* Ti4O in Pmmm, No. 47: r²SCAN V/N 14.1 Å3/atom
* Na2ZnGeO4 in Pc, (010) surface: r2SCAN+rVV10 ionization potential (IP) 5.67 eV
* inverse perovskite La3InO: r²SCAN formation energy from the elements -1.59 eV per atom
* CdGa4Sb4Se in Imm2: r2SCAN with spin-orbit coupling spin splitting at the top of the valence band with the r2SCAN meta-GGA 36 meV, coefficient of the k-linear term in the valence-band-edge spin splitting calculated with r2SCAN 3.54 eV Å, Rashba contribution to the spin texture at the valence band edge (r2SCAN) 73 %, single-axis spin fraction at the valence band edge in r²SCAN 94 %, r²SCAN-calculated overall uniaxial share of spin polarisation at the valence band edge 85 %
* Bi4Te3S3 in R3m, No. 160: r2SCAN+rVV10 wavenumber of the lowest optical phonon at the Γ point 14 cm^-1, highest Γ-point phonon frequency including LO–TO splitting 239 cm^-1, out-of-plane static dielectric constant 15.31
* Sc3Pt2 in P-3m1, No. 164: r2SCAN+rVV10, from the Fermi surface ⟨ω_p⟩ 3.94 eV
* LiNbO3-type ZnSnO3 in R3c: G0W0@r2SCAN calculated difference between the direct and fundamental G0W0 band gaps without excitonic effects 0.00 eV
* CuTi2O5 in C2/c, No. 15, temperature: 300, grain: 1: r2SCAN+U 4-phonon to total scattering rate ratio τ_4ph⁻¹/τ_tot⁻¹ for heat-carrying modes (phonon BTE, r2SCAN+U, 300 K) 7.8 %, mean free path at which the normalized cumulative κ_ph reaches 0.5 at 300 K in r²SCAN+U BTE calculations 17.3 nm
* Y5Ir4Ge10 in P4/mbm, No. 127: r²SCAN V/N 19.1 Å3/atom
* SnVO4 in P-421m, No. 113: r2SCAN+U V/N 10.9 Å3/atom
* LiFeMoO4Cl in P21/m, No. 11: r2SCAN+U theoretical density 3.47 g/cm3, E_compound − E_competing phases 0 meV/atom
* MgCd in Pmma, No. 51: r2SCAN+rVV10 theoretical density 5.52 g/cm3, E_compound − E_competing phases -20 meV/atom, cohesive energy of the solid 1.67 eV per atom, density of states at the Fermi energy 0.26 per eV per atom
* Sc2AgSi2 in P4/mbm, No. 127: PBEsol net magnetic moment μ 0.00 μ_B/atom
* Rb2Te3 in Pnma, No. 62: r2SCAN's bands fitted to HSE06's (with spin-orbit coupling) HSE06+SOC band gap of the bands used 1.37 eV
* Ga2SbP in I-42d, No. 122: HSE06 phonon thermal conductivity in the direction of highest conductivity at 300 K from HSE06 Boltzmann transport calculations 28.71 W/mK
* HfRe in Pm-3m, No. 221, (210) surface plane: r²SCAN γ_surf 2.91 J m-2
* Co2Si3 in P-3m1, No. 164: r²SCAN width of the spectral range with hyperbolic behavior 0.00 eV, chroma 2, CIELAB L* 73, color coordinate a* -1, colour coordinate b* 2, minimum plasma energy over polarizations 3.09 eV
* CaCu4Al8 in I4/mmm, No. 139, (101) surface plane: r²SCAN γ_surf 1.22 J m-2
* ZnAl2 in P-3m1: r²SCAN V/N 15.5 Å3/atom
* Ti2MoZn in P4/mmm: r2SCAN+rVV10 G-modulus 39 GPa, elastic modulus (E) 108 GPa
* CaDyScSe4 in P2/m, No. 10: r²SCAN V/N 27.3 Å3/atom
* potassium europium double molybdate in P-1, No. 2: r²SCAN V/N 14.5 Å3/atom
* VCoSb in F-43m: r2SCAN, from the optical spectrum intraband plasma energy ħω_p 1.87 eV
* Ti2Pt in I4/mmm, No. 139: r2SCAN, quasi-harmonic to first order average linear CTE at 300 K (r2SCAN) 10.0 ppm/K, r2SCAN average linear TEC in the range 300–1000 K 10.5 ppm/K, r2SCAN Grüneisen parameter γ at 300 K 2.07, r2SCAN thermal pressure coefficient at 300 K 5.09 MPa/K
* Hf2Si in I4/mcm: r²SCAN theoretical density 11.50 g/cm3, E_compound − E_competing phases -77 meV/atom, density of states at the Fermi energy 0.382 per eV per atom; vs experiment: density = 11.7 g/cm³ (C16, X-ray density)
* CuMnO2 in C2/m, No. 12: harmonic phonons in HSE06 (with PBEsol+U's Born charges) average vibrational frequency calculated with the HSE06 hybrid functional 346 cm^-1, ZPE (HSE06) 64.4 meV/atom, HSE06-calculated lowest vibrational frequency among modes that double the unit cell (negative for an unstable mode) 43 cm^-1, phonon ω_max (HSE06) 749 cm^-1, O mean force constant ⟨F⟩ from HSE06 239 N/m, HSE06 oxygen phonon band center 474 cm^-1
* BiCuS2 in Pnma, No. 62: r²SCAN formation energy from the elements -0.36 eV per atom; vs experiment: formation enthalpy = -138.2 kJ/mol (298 K, EMF)
* LaGa2H2 in P-3m1, No. 164: r²SCAN (remark: without scattering by electrons; metallic, and in good metals electrons carry most of the heat; the lattice part leaves out scattering by electrons, so may be too high) lattice thermal conductivity κ_a at 300 K from r2SCAN BTE calculations 6.71 W/mK, κ_lat,b (300 K, BTE, r2SCAN) 6.71 W/mK, lattice thermal conductivity along the c axis at 300 K (BTE, r2SCAN) 3.88 W/mK, mean κ_lat at 300 K with no phonon–isotope scattering (r2SCAN phonon BTE) 5.83 W/mK, LTC in the direction of easiest heat flow at 300 K from the phonon Boltzmann equation at the r2SCAN level 6.71 W/mK
* AgScS2 in R3m, No. 160, (11-20) surface plane: r2SCAN+rVV10 γ_surf 0.76 J m-2
* Li2SiS3 in Cc: r2SCAN, static, by perturbation theory maximum static SHG coefficient for parallel polarizations 7.07 pm/V, powder-averaged static SHG coefficient 4.70 pm/V
* Sc4Pd2In5 in P2/m, No. 10, (102) surface plane: r²SCAN γ_surf 1.17 J m-2
* hexalithium uranate in R-3m, No. 166, temperature: 300, mass of: U, mass: 48.0: Boltzmann equation in r2SCAN, with U's mass set to 48 share of κ_lat due to interband phonon tunnelling at 300 K (r2SCAN, Boltzmann equation, mass substitution on one element) 6.29 %, 4-phonon to total scattering rate ratio τ_4ph⁻¹/τ_tot⁻¹ for heat-carrying modes with one element's mass rescaled (phonon BTE, r2SCAN, 300 K) 6.9 %, mean free path above which phonons carry half of the heat at 300 K (Boltzmann transport equation, r²SCAN, altered mass for one element) 33.3 nm, κ_ph,a (300 K, r2SCAN BTE, modified mass for one atomic species) 12.83 W/mK, b-axis lattice thermal conductivity at 300 K (BTE, r2SCAN) with the atomic mass of one element changed 12.83 W/mK, κ_L along c at 300 K (r2SCAN BTE, mass of one atomic species changed) 13.31 W/mK